added W atom in a-GeS$_2$, for q = 0, averaged over cells with only the lowest-energy site of each counted | DFT-r2SCAN (remark: this method missed its lab check; a learned potential made the glass; the guest binds to a flaw of the glass in some cells) | d$_{min}$(W–X), X = any neighbouring atom 2.17 Å
an extra W atom in amorphous LaAlO3, charge +6, mean over cells' lowest sites | DFT-r2SCAN (remark: this method missed its lab check; a learned potential made the glass) | d$_{min}$(W–X), X = any neighbouring atom 1.80 Å
extra W atom in organosilicate glass (SiCOH) with one methyl group to three Si, for q = +1, averaged over cells with only the lowest-energy site of each counted | DFT-r2SCAN (remark: this method missed its lab check; the glass is a bond-switching model) | d$_{min}$(W–X), X = any neighbouring atom 1.68 Å
added W atom in a-Ga$_2$O$_3$, for q = +5, averaged over cells with only the lowest-energy site of each counted | DFT-r2SCAN (remark: this method missed its lab check; a learned potential made the glass; charge or spin leaves the guest in some cells) | d$_{min}$(W–X), X = any neighbouring atom 1.81 Å
Hf in P63/mmc, W on Hf's site at the I2 stacking fault on (0001) | DFT-r2SCAN | nearest-neighbour distance of W at the site closest to the fault plane 3.067 Å | shortest bond length of W in the bulk-like region away from the fault 2.952 Å | relaxation volume at a bulk-like site far from the fault plane -7.6 Å3
Ta in Im-3m, W on Ta's site at the 1/2⟨111⟩ 71° mixed dislocation, Burgers vector 1/2⟨111⟩, line along ⟨111⟩, glide plane (110), one defect per 8.5 Å of line | DFT-PBEsol | distance between W and its closest neighboring atom at the core 2.68 Å | net charge of W at the dislocation core from Löwdin population analysis 0.12 e | separation between the most favourable binding site and the centre of the dislocation core 3.0 Å | excess Voronoi volume of its most stable site in the clean dislocation core -4.0 %